Computed values

When an O atom (bonded to 1 In, 1 Ga and 2 Zn at 1.98 to 2.21 Å) in amorphous oxide with a metal composition of In:Ga:Zn = 2:1:2 (defect-free, melt-quenched sample 3) is calculated with LAK on r²SCAN geometries (remark: such values missed their lab check; a learned potential made the glass), the quadrupole coupling C_Q of ¹⁷O is 1.56 MHz. We ran CCSD(T)//PBE0-D3(BJ) on the gas-phase reaction Ti(NMe2)3(OtBu) → Ti(NMe2)2(OtBu) + NMe2 (remark: not checked against measurements) and found that its bond dissociation enthalpy at 298 K is 340.5 kJ/mol.